## Zr2CoNiSi2 (C2/m), -1.5% uniaxial strain along [100]
r2SCAN meta-GGA results
computed band gap: 0.0 eV

## AgLiIn$_{2}$Te$_{4}$ (No. 42)
HSE06 hybrid DFT results
computed band gap: 1.3 eV

## Pt$_{3}$SSe$_{5}$ (No. 157)
HSE06+D3(BJ) results
computed band gap: 0.2 eV

## n = 2 Ruddlesden–Popper Sr$_{3}$Ti$_{2}$O$_{7}$
rSCAN results
computed band gap: 2.4 eV
measured: band gap = 3.2 eV (layered perovskite)

## Au$_{4}$Sn (No. 87)
HISS+SOC results
computed band gap: 0.0 eV

## Ti4AlN3 (P63/mmc)
HISS results
computed band gap: 0.0 eV
measured: band gap = 0 eV (a metal, no gap)

## indium gallium zinc oxide (InGaZnO$_{4}$) (No. 160), +3% [11$\bar{2}$0]/[1$\bar{1}$00] shear strain
HSE06 hybrid DFT results
computed band gap: 3.0 eV
measured: unstrained InGaZnO4 (phase not stated): band gap = 3.4 eV

## MgMn$_{2}$Hg$_{2}$Te$_{5}$ (No. 8)
HSE06 hybrid DFT results
computed band gap: 1.2 eV

## Cs2TeO2F4 (I4/mmm)
HLE16 results
computed band gap: 3.4 eV

## Cd$_{3}$Al$_{2}$Se$_{6}$ (No. 146)
HSE06 hybrid DFT results
computed band gap: 2.4 eV

## calcium dicarbide (CaC$_{2}$) (No. 139), pressure: 4 GPa
PBEsol+D3(BJ) results
computed band gap: 0.6 eV

## Ti$_{3}$TaTl$_{2}$C$_{2}$ (No. 156)
HISS+SOC results
computed band gap: 0.0 eV

## ZnHg$_{4}$Se$_{2}$Te$_{3}$ (No. 119)
HSE06 hybrid DFT results
computed band gap: 0.2 eV

## perfluoromethane phase II
evGW0@r2SCAN results
computed band gap: 15.2 eV

## WCl3Br (C2/m), at 1 GPa
HSE06+D3 results
computed band gap: 1.1 eV

## MgHgZn$_{2}$S$_{4}$ (No. 121)
HLE17 results
computed band gap: 2.5 eV